Calculated properties

Formula, System, Theory, "Distance from the Cl atom to its nearest neighbour, O (charge +1) [Å]"
cubic La2O3, Cl_i defect, r²SCAN, 1.92